Sn2NiCu5 (Amm2), 7.5 GPa | LDA | DOS at E_F 0.370 states/eV per atom
SnPbAu4P4 (Amm2), (001)-plane biaxial strain: -2.25%, cell clamped out of plane | r2SCAN (remark: doubtful) | DOS at E_F 0.299 states/eV per atom
LuSe (F-43m) | r2SCAN | DOS at E_F 0.468 states/eV per atom | average electron speed at the Fermi level 6.444 10⁵ m/s
NbSc2SrO6 (R32), 3 GPa | r²SCAN+SOC | DOS at E_F 0.561 states/eV per atom